First-principles data

a-InGaZnO4 at a low density of 5.53 g/cm³, O atom (bonded to 2 In and 1 Ga; to 3 In and 1 Ga without the defect; 3.55 Å from the defect) at interstitial H (charge -1; as a hydroxyl; nearest metals Zn at 2.5 Å, Ga at 2.6 Å, In at 2.7 Å, Zn at 2.8 Å and Ga at 3.0 Å)
functional: HSE06 on r2SCAN geometries
remark: such values missed their lab check; a learned potential made the glass; the structure isn't a minimum in HSE06; metals trap two of the electrons, and in HSE06 such forms are almost never as stable as charge +1; includes a lasting rearrangement of the glass
electric quadrupole coupling constant C_Q of the O-17 nucleus: -3.20 MHz